amorphous InGaZnO₄ (a-InGaZnO₄), O atom (neighbours Ga at 1.84 Å (which has 5 O), Ga at 1.85 Å (4 O), Zn at 1.91 Å (4 O)), sample 7, generated by quenching, no defect introduced, smeared by 1 eV, energy axis anchored to the peak position measured for ZnO by LAK with a full core hole on r²SCAN geometries (remark: not checked against measurements; a learned potential made the glass) → O K-edge absorption cross section at the 1st of 2 peaks 1.38 Mb, O K-edge XAS peak cross-section (peak 2 of 2) 1.15 Mb
the reaction cyclo[C(CH3)(SiI)CHCHCHCH]* → (MeCp)* + SiI* on Si-terminated PtSi(011) (axes b < a < c) by r²SCAN+rVV10//rev-vdW-DF2 (remark: not checked against measurements) → reaction energy for separately adsorbed reactants and products 0.01 eV